First-principles data

Bi4As4Se8TeS3 (Pm) | MS0 (remark: doubtful: it includes the strain energy of another functional's geometry) | mixing energy relative to BiAsSe2Te and BiAsSe2S in the R-3m structure: 6.925 meV atom⁻¹